Formula; System; Functional; Remark; Zero-point correction to the activation energy of permeation (from Ar gas) [eV]
one argon atom introduced into the amorphous Ti35Si22N43 structure; mean over cells; DFT-r2SCAN; "not checked against measurements; leaves out a cell with no converged saddle; a learned potential made the glass"; 0.04